FeSi-type rhodium silicide by r²SCAN => net magnetic moment μ 0.00 μ_B/atom
Ag2SO4 (silver(I) sulfate) (Ccce, orthorhombic) by r2SCAN+D4 => net magnetic moment μ 0.00 μ_B/atom
CuSeS (P213, cubic) by r²SCAN => net magnetic moment μ 0.00 μ_B/atom
stannite Cu2CdSiTe4 (I-42m) by r²SCAN => net magnetic moment μ 0.00 μ_B/atom
CuAu-type MgIn by r2SCAN+rVV10 => net magnetic moment μ 0.00 μ_B/atom
PdSiTe (Pca21, orthorhombic) by r2SCAN+rVV10 => net magnetic moment μ 0.00 μ_B/atom
Ni4AlB4 (Immm, orthorhombic) by r²SCAN => net magnetic moment μ 0.00 μ_B/atom
Na2Si(O2)3 (P321, trigonal) by HSE => net magnetic moment μ 0.00 μ_B/atom
ThRuIn5 (P4/mmm, tetragonal) by GGA-PBE => net magnetic moment μ 0.00 μ_B/atom
KNa3InBr5 (I4mm, tetragonal) by r2SCAN+rVV10 => net magnetic moment μ 0.00 μ_B/atom
RbZn2PPo (I4mm, tetragonal) by r²SCAN => net magnetic moment μ 0.00 μ_B/atom
ordered Cs0.5K0.5SnAs (Pm, monoclinic) by r²SCAN => net magnetic moment μ 0.00 μ_B/atom
K2SeO3 (P-3, trigonal) by r²SCAN => net magnetic moment μ 0.00 μ_B/atom
ScNb2O2N3 (Cmcm) by r²SCAN => net magnetic moment μ 0.00 μ_B/atom
ordered K0.5Li1.5Se (C2/m, monoclinic) by GGA-PBEsol => net magnetic moment μ 0.00 μ_B/atom
NaNb2O4Br3 (Cmm2, orthorhombic) by r²SCAN => net magnetic moment μ 0.00 μ_B/atom
ordered Ba0.5Sr0.5PdH2 (P4/mmm, tetragonal) by r²SCAN => net magnetic moment μ 0.00 μ_B/atom
CaCuO3 (Pm-3m, cubic) by GGA-PBEsol => net magnetic moment μ 0.00 μ_B/atom
ordered Cs0.75Rb0.25O (Pmm2, orthorhombic) by r2SCAN+rVV10 => net magnetic moment μ 0.00 μ_B/atom
Ra2PdZrO6 (R3m, rhombohedral) by r²SCAN => net magnetic moment μ 0.00 μ_B/atom
ordered Cs0.5Li0.5H (P4/mmm, tetragonal) by r²SCAN => net magnetic moment μ 0.00 μ_B/atom
Mg3Sn (I4/mmm, tetragonal) by r²SCAN => net magnetic moment μ 0.00 μ_B/atom
Y2MgZrSb2 (P-4m2) by r²SCAN => net magnetic moment μ 0.00 μ_B/atom
LiInS2 (lithium indium sulfide) (Cmmm, orthorhombic) by GGA-PBEsol => net magnetic moment μ 0.00 μ_B/atom
Li4BaSb2 (R-3m, rhombohedral) by r²SCAN => net magnetic moment μ 0.00 μ_B/atom
N3Cl (chlorine azide) (Cmc21, orthorhombic) by r2SCAN+D4 => net magnetic moment μ 0.00 μ_B/atom
LiCuCl2 (R-3m, rhombohedral) by r²SCAN => net magnetic moment μ 0.00 μ_B/atom
BiBr3 (bismuth tribromide) (Immm, orthorhombic) by r2SCAN+D4 => net magnetic moment μ 0.00 μ_B/atom
PdCu2Cd (P4/mmm) by r²SCAN => net magnetic moment μ 0.00 μ_B/atom
PrOsIrB2 (Fdd2, orthorhombic) by r²SCAN (remark: 4f moments left out) => net magnetic moment μ 0.00 μ_B/atom
clinoenstatite-type magnesium metagermanate by r²SCAN => net magnetic moment μ 0.00 μ_B/atom
CAs2O5 (P213, cubic) by r2SCAN+rVV10 => net magnetic moment μ 0.00 μ_B/atom